{"formula": "WMo₂Se₂Te₄", "sg": "P3m1", "case": "P(Te) (site 2 of 4), 1 out of 28", "xc": "DFT-LDA", "net spin moment of the cell [μB]": 0.999, "largest spin moment on one atom [μB]": 0.131}